First-principles data

Crystal & Space group & Theory & Result \\
\hline
tetragonal EuScAs & I4/mmm, #139 & DFT-r2SCAN & 5d-projected local density of states at the Fermi level per eV per europium atom 0.48; 4f-projected local density of states at the Fermi level per eV per europium atom 0.39; 3d-projected local density of states at the Fermi level per eV per scandium atom 0.59; 4s-projected local density of states at the Fermi level per eV per arsenic atom 0.004; 4p-projected local density of states at the Fermi level per eV per arsenic atom 0.054 \\
cubic Laves phase NdMg$_2$ & - & DFT-r2SCAN & 5d-projected local density of states at the Fermi level per eV per neodymium atom 1.94 \\
tetragonal Ca$_{12}$Rh$_5$ & I4/m, #87 & DFT-r2SCAN & 3d-projected local density of states at the Fermi level per eV per calcium atom 0.25; 4d-projected local density of states at the Fermi level per eV per rhodium atom 0.14 \\
Sc2ZrGa4 & I4/mmm & DFT-r2SCAN & 3d-projected local density of states at the Fermi level per eV per scandium atom 0.90; 4d-projected local density of states at the Fermi level per eV per zirconium atom 1.56; 4s-projected local density of states at the Fermi level per eV per gallium atom 0.014; 4p-projected local density of states at the Fermi level per eV per gallium atom 0.21 \\